According to r2SCAN+U, Ca5Cu6O12 (P2/c) has a largest atomic moment of 0.66 μB, a magnetisation of 0.00 T and a lead of parallel spins over the best other order of -3 meV per magnetic atom. According to r2SCAN+U, triclinic In2CrO3 (P-1) (remark: the magnetic order is undecided) has a largest atomic moment of 2.47 μB, a magnetisation of 0.40 T, a size of the spin polarisation at Fermi level of 2 % and a lead of parallel spins over the best other order of 0.0 meV per magnetic atom.